DFT results

[HISS] β-Ga2O3 in C2/m, #12, Co at the Ga position, 6-fold O-coordinated Ga site, mean distance 2.00 Å, total magnetic moment 0 μB for q = 0 and 1 μB for q = -1, metastable configuration for q = -1 (remark: the spin is unsure; a lower electronic state was found; a real capture probably passes through an excited state; the host also self-traps holes; such barriers missed their lab check, and real ones can be far lower): classical capture barrier from the configuration-coordinate curves (hole capture at charge -1) = 0.72 eV, Marcus capture barrier (hole capture at charge -1) = 0.69 eV
[DD-r²SCAN] baddeleyite-type HfO2, Ba at the Hf position paired with F at the O position, 3-coordinate O site, mean O–Hf bond length 2.08 Å, spin-only moments 0 μB (charge +1) and 1 μB (charge 0) (remark: one charge is never the lowest (negative U); the host also self-traps holes; from an extrapolated curve; such barriers missed their lab check, and real ones can be far lower): classical capture barrier from the configuration-coordinate curves (hole capture at charge 0) = 0.11 eV, Marcus capture barrier (hole capture at charge 0) = 0.20 eV
[HSE] GaN (gallium nitride), Cd at the Ga position paired with the Ga vacancy, net magnetization 0 μB (q = 0), 1 μB (q = -1), metastable geometry for q = -1 (remark: the same atoms are lower as another defect; such barriers missed their lab check, and real ones can be far lower): classical capture barrier from the configuration-coordinate curves (electron capture at charge 0) = 0.04 eV, Marcus capture barrier (electron capture at charge 0) = 0.03 eV, Marcus capture barrier (hole capture at charge -1) = 0.20 eV
[r²SCAN] Si, Bi on a lattice site paired with Pt on a lattice site, net magnetization 1 μB (q = 0), 0 μB (q = -1), metastable geometry for q = -1 (remark: the spin is unsure; from an extrapolated curve; such barriers missed their lab check, and real ones can be far lower): classical capture barrier from the configuration-coordinate curves (hole capture at charge -1) = 1.68 eV